Simulation summary

AM05 predicts that tetragonal Ag1 In1 Mn1 Zn1 [P4mm, #99] (ε_[110] = -0.75%, uniaxial) has a net moment of 0.75 μB per atom. PET-OMAD-S (machine-learned potential) gives monoclinic Ca1 O2 [C2/c, #15] a volume of 12.4 Å³ per atom.